Computed values

crystal, space group, functional, result
triclinic Zr6CuO, "P-1, triclinic", DFT (r2SCAN), stiffness matrix element C45 -4.9 GPa; stiffness matrix element C46 3.5 GPa; stiffness matrix element C56 -5.4 GPa
orthorhombic VMo2, "Cmcm, orthorhombic", DFT (r2SCAN), V 3d contribution to N(E_F) in states per eV per V atom 0.57; Mo 4d contribution to N(E_F) in states per eV per Mo atom 0.34